Simulation summary

DFT (PBEsol) predicts that KGaSnS$_4$ in I$\bar{4}$, #82 has a minimum optical phonon frequency ω$_{min}$ at the Γ point (imaginary modes negative) of 67.13 1/cm. HSE06+D3 gives PbZnTe2 in R3m (+2% biaxial strain in the (0001) plane) a unit-cell edge length a of 4.437 Å, a c-axis length of 25.14 Å, a mass density of 6.135 g/cm³, a mean nearest-neighbour distance of 2.798 Å, a minimum first-shell distance around Zn of 2.598 Å and a maximum first-shell bond length around zinc of 3.012 Å. DFT (PBEsol) predicts that HfPdAu in I4mm has a density of states N(E) averaged over approximately E$_F$ ± 0.2 eV of 0.358 states/eV per atom, an average electron speed at the Fermi level of 5.672 10⁵ m/s, a modulus of rigidity (Hill average) of 66.16 GPa, a Young's modulus (Voigt–Reuss–Hill average) of 177.1 GPa, a stiffness matrix element C11 of 222.6 GPa and a stiffness matrix element C12 of 179.1 GPa. hybrid DFT (HSE06) predicts that SnCd$_3$SeTe$_3$ in Amm2, #38 (+3% shear, axes [100] and [010]) has a calculated smallest direct gap of 1.416 eV, an E(ε) − E(0) of 1.007 meV per atom and a shearing stress of 0.327 GPa. DFT (LDA) predicts that Ga2TeS in P4/mmm (at 2 GPa) has a density of states N(E) averaged over approximately E$_F$ ± 0.2 eV of 0.345 states/eV per atom and an average electron speed at the Fermi level of 8.982 10⁵ m/s. MS-PBEl gives CrPt5 in Pm (-1.2% uniaxial strain along [010]) a density of states N(E) averaged over approximately E$_F$ ± 0.4 eV of 1.148 states/eV per atom and a maximum local spin moment of 2.826 μ_B. SevenNet-l3i5 (machine-learned potential) predicts that Ti3Pt2NiSi3 in Cm has a polycrystalline transverse sound velocity of 2.463 km s⁻¹ and a Debye temperature from elastic wave velocities of 327.4 K. DFT (r2SCAN) predicts that Ti$_5$Mo$_3$C$_2$N$_2$ in C2, #5 has a density of states N(E) averaged over approximately E$_F$ ± 0.4 eV of 0.593 states/eV per atom. r²SCAN+D3(BJ) predicts that C18H14O2S2 in P-1 (at 1 GPa) has a calculated band gap of 0.83 eV. r²SCAN-L predicts that NiAuCuIn in F$\bar{4}$3m, #216 has a density of states N(E) averaged over approximately E$_F$ ± 0.4 eV of 0.431 states/eV per atom. SevenNet-0 (machine-learned potential) predicts that SrZrSbPO8 in Cm has an atomic volume of 15.8 Å³/atom. rev-vdW-DF2 predicts that TiPt$_2$Se$_6$ in C2/m, #12 (at the lattice parameters of SnPt$_2$Se$_6$) has a calculated band gap of 0.00 eV. Experimentally, unstrained PdCu3 (L1_2, Pm-3m) has a = 3.65 Å. DFT (r2SCAN) gives L12 PdCu$_3$ (under uniaxial strain of -1% in the [111] direction) a unit-cell edge length a of 3.673 Å, a mass density of 9.959 g/cm³, a mean nearest-neighbour distance of 2.586 Å, a minimum first-shell distance around Pd of 2.586 Å, a maximum first-shell bond length around palladium of 2.608 Å and an average Poisson strain of 0.314 %. rev-vdW-DF2 predicts that SeS$_2$ (selenium disulfide) in P$\bar{3}$m1, #164 has a calculated band gap of 0.53 eV. hybrid DFT (HSE06) predicts that Au$_3$Mg$_4$ in I4/mmm, #139 ((110) biaxial strain, ε = +1.2%) has an atomic volume of 19.0 Å³/atom. MACE-MPA-0 (machine-learned potential) predicts that C$_2$H$_6$Hg in P2$_1$/c, #14 (remark: doubtful: it includes the strain energy of another functional's geometry) has a formation enthalpy of -0.13 eV atom⁻¹. DFT (PBEsol) gives ordered MnSe$_{0.5}$Te$_{0.5}$ in P3m1, #156 (remark: not the ground state; doubtful: two programs disagree under PBEsol) a density of states N(E) averaged over approximately E$_F$ ± 0.2 eV of 0.656 states/eV per atom. rVV10 predicts that C$_{14}$H$_{24}$Ge$_2$ in C2/m, #12 (pressure: 1 GPa) (remark: doubtful: the cell isn't fully relaxed) has an atomic volume of 9.1 Å³/atom. PET-OMat-S (machine-learned potential) predicts that MgLuCu2 in Fm-3m has a modulus of rigidity (Hill average) of 23.59 GPa, a Young's modulus (Voigt–Reuss–Hill average) of 63.63 GPa, a stiffness matrix element C11 of 95.47 GPa, a stiffness matrix element C12 of 57.43 GPa, a stiffness matrix element C44 of 27.24 GPa and a ν$_{VRH}$ of 0.349. WC gives HfIrAg in Cmcm, #63 (at the lattice parameters of HfIrCu) a density of states N(E) averaged over approximately E$_F$ ± 0.2 eV of 0.401 states/eV per atom. PET-MAD-S 1.6 (machine-learned potential) gives Na4SrCS in P-6m2 an atomic volume of 23.3 Å³/atom. BEEF-vdW predicts that HfMn2Ga5 in I4/mmm (no spin) has a density of states N(E) averaged over approximately E$_F$ ± 0.4 eV of 1.107 states/eV per atom. hybrid DFT (HSE06) gives ZrRuCoMg in F$\bar{4}$3m, #216 a calculated band gap of 0.00 eV. hybrid DFT (HSE06) predicts that ScAuIn$_5$ in P4/mmm, #123 (under uniaxial strain of -2% in the [001] direction) has a density of states N(E) averaged over approximately E$_F$ ± 0.2 eV of 0.340 states/eV per atom. DFT (PBEsol) gives Fe2Co2Al3Si in P4/mmm an atomic volume of 11.1 Å³/atom. HSE03 gives CdHgZn$_3$Se$_5$ in Imm2, #44 a calculated smallest direct gap of 1.278 eV. HSE06+D3 predicts that ordered Bi$_2$Se$_{1.5}$Te$_{1.5}$ in R3m, #160 (under uniaxial strain of +0.8% in the [11$\bar{2}$0] direction) has a calculated band gap of 0.63 eV. HSE06+D3 gives CB4Cl6O in R3m (remark: doubtful: two programs disagree under rVV10) a conduction-band effective mass of 2.53 m₀. DFT (PBEsol) gives Be$_8$CoIrAl$_2$ in P$\bar{4}$m2, #115 (ε = +1% along [100], all other strain components zero) (remark: doubtful) a conduction-band effective mass of 0.38 m₀. HISS predicts that SnF4 in C2/c (at 2 GPa) has a calculated smallest direct gap of 6.756 eV. CHGNet 0.3.0 (machine-learned potential) predicts that Ti$_5$CrMn$_6$ in Immm, #71 (pressure: 5 GPa) has an atomic volume of 12.6 Å³/atom. vdW-DF2 predicts that In3Bi6SbAs2 in C2/m has a formation enthalpy of 0.11 eV atom⁻¹.